{"formula": "aqueous reaction HF + C6H8O3Si (SMILES O[Si](O)(O)c1ccccc1) → SiF(OH)3 + C6H6 (SMILES c1ccccc1)", "case": "1 mol dm⁻³ in pure water, undissociated forms, no explicit solvent", "xc": "r2SCAN-D4/SMD//B3LYP-D4", "remark": "checked against only a few measurements; the continuum hydrates HF too weakly", "free-energy change ΔG from reactants to products at 25 °C [kJ mol⁻¹]": -148.8}
{"formula": "reaction H3PO4 + SnF3(OSi(OH)3) → SnF3(OP(O)(OH)2) + Si(OH)4 in aqueous solution", "case": "1 mol dm⁻³ in pure water, undissociated forms, no explicit solvent", "xc": "PBE0-D3(BJ)/SMD//B3LYP-D4", "remark": "checked against only a few measurements", "free-energy change ΔG from reactants to products at 25 °C [kJ mol⁻¹]": 5.4}
{"formula": "the aqueous reaction NH2OH + SiH(OH)2(SiH3) → Si(OH)2(ONH2)(SiH3) + H2", "case": "undissociated molecules at 1 mol/L in pure water, no explicit solvent", "xc": "ωB97M-V/C-PCM//B3LYP-D4", "remark": "checked against only a few measurements", "free-energy change ΔG from reactants to products at 25 °C [kJ mol⁻¹]": -84.3}
{"formula": "aqueous reaction H14F2Si10 (SMILES F[Si]1(F)[SiH]2[SiH2][SiH]3[SiH2][SiH]([SiH2]2)[SiH2][SiH]1[SiH2]3) + S(O)2(OH)(OOH) → H14F2OSi10 (SMILES F[Si]1(F)O[SiH]2[SiH2][SiH]3[SiH2][SiH]([SiH2]2)[SiH2][SiH]1[SiH2]3) + H2SO4", "case": "1 mol dm⁻³ in pure water, undissociated forms, no explicit solvent", "xc": "LC-ωPBE-D3(BJ)/SMD//B3LYP-D4", "remark": "checked against only a few measurements", "free-energy change ΔG from reactants to products at 25 °C [kJ mol⁻¹]": -534.0}